Simulation summary

Cu3Cr4LaO12 in No. 204, point defect Cl_O, 1 of 24 replaced by HSE06 (remark: doubtful) => total spin magnetic moment of the cell 13 Bohr magnetons, largest local magnetic moment (spin contribution) 2.711 Bohr magnetons
PbZnSeTe, Tl substituting for Pb in a sheet, 1 in 9 by r2SCAN (remark: doubtful) => total spin magnetic moment of the cell 0.500 Bohr magnetons, largest local magnetic moment (spin contribution) 0.071 Bohr magnetons
BiMnSe2I in No. 12, point defect Si_Bi, Si doping level: 25% by r²SCAN+rVV10 (remark: not the ground state) => total spin magnetic moment of the cell 19 Bohr magnetons, largest local magnetic moment (spin contribution) 4.587 Bohr magnetons
Cu2ZnSnS4 in I-4, Rh substituting for Sn, 1 in 4 by r²SCAN+rVV10 (remark: doubtful) => total spin magnetic moment of the cell 1 Bohr magnetons, largest local magnetic moment (spin contribution) 0.600 Bohr magnetons
GaK4Br5 in No. 79, point defect V_Br^{0} (6-fold site), simulation box of 30 atoms by PBEsol => total spin magnetic moment of the cell 1 Bohr magnetons, largest local magnetic moment (spin contribution) 0.209 Bohr magnetons
PdMg2O4 in No. 65, point defect Ir_Pd, 1 of 4 replaced by r2SCAN => total spin magnetic moment of the cell 1 Bohr magnetons, largest local magnetic moment (spin contribution) 0.573 Bohr magnetons
TiHfGe2O8 in No. 8, point defect Ge_i^{0}, simulation box of 36 atoms by OFR2 (remark: doubtful: a missing or small moment may come from starting with too little spin, or none) => total spin magnetic moment of the cell 0.003 Bohr magnetons, largest local magnetic moment (spin contribution) 0.001 Bohr magnetons
LaLiC2O6 in No. 15, point defect Cl_O (site 3 of 3), 1 of 24 replaced by r2SCAN => total spin magnetic moment of the cell 1 Bohr magnetons, largest local magnetic moment (spin contribution) 0.242 Bohr magnetons
NbKO3 in No. 99, point defect C_O (next to 1 Nb), 1 of 18 replaced by Hartree-Fock => total spin magnetic moment of the cell 2 Bohr magnetons, largest local magnetic moment (spin contribution) 1.367 Bohr magnetons
VPt3S4Se4, In substituting for Pt (next to 3 S and 3 Se) in a sheet, 1 in 9 by PBEsol => total spin magnetic moment of the cell 1.961 Bohr magnetons, largest local magnetic moment (spin contribution) 0.792 Bohr magnetons
SnHfS4, point defect P_S (next to 1 Hf and 2 Sn) in a sheet, P doping level: 12.5% by LDA => total spin magnetic moment of the cell 1 Bohr magnetons, largest local magnetic moment (spin contribution) 0.255 Bohr magnetons
PH4Br in No. 129, point defect V_Br^{0}, simulation box of 48 atoms by r²SCAN+D3(BJ) => total spin magnetic moment of the cell 1 Bohr magnetons, largest local magnetic moment (spin contribution) 0.011 Bohr magnetons